{"compound": "germanium", "system": "Cr_i center, at the measured lattice, charge +1, spin 5/2, about Td symmetry, nucleus: Ge with 4 Ge at 2.45 Å, 6.19 Å from the atom with the most spin, mean of 12 alike", "method": "HSE06", "remark": "the isotropic part lacks core polarization", "isotropic hyperfine coupling A_iso of the ⁷³Ge nucleus [MHz]": -0.50, "⁷³Ge dipolar hyperfine constant T (A∥ = a_iso + 2T) [MHz]": -0.02}
{"compound": "quartz-type germania", "system": "(Al_Ge–H_i) defect complex, charge +1, spin 1/2, about C1 symmetry, nucleus: Ge with 4 O at 1.72 to 1.83 Å, 1.83 Å from the atom with the most spin", "method": "DD-PBE0 on HSE06 geometries", "remark": "HSE06, which gave the structure, may spread the hole too far; the isotropic part lacks core polarization", "isotropic hyperfine coupling A_iso of the ⁷³Ge nucleus [MHz]": 12.5, "⁷³Ge dipolar hyperfine constant T (A∥ = a_iso + 2T) [MHz]": 0.41}
{"compound": "zinc-blende GeSi", "system": "Cd_Si center, an ordered alloy, charge -1, spin 1/2, about Cs symmetry, nucleus: Ge with 4 Si at 2.40 to 2.41 Å, 3.79 Å from the atom with the most spin, mean of 2 alike", "method": "PBEsol on HSE06 geometries", "remark": "sensitive to the k-mesh; the isotropic part lacks core polarization", "isotropic hyperfine coupling A_iso of the ⁷³Ge nucleus [MHz]": -6.00, "⁷³Ge dipolar hyperfine constant T (A∥ = a_iso + 2T) [MHz]": -1.78}